Calculated properties

| formula | system | theory | remark | adsorption energy E_ads (negative = exothermic) [eV] |
|---|---|---|---|---|
| MoOCl₄ on α-quartz SiO₂(0001) with 9.7 geminal silanols per nm² | molecularly adsorbed at 0.70 per nm² | HSE06-D3//r2SCAN+rVV10 | the same calculation in r2SCAN+rVV10 missed its lab check | -0.81 |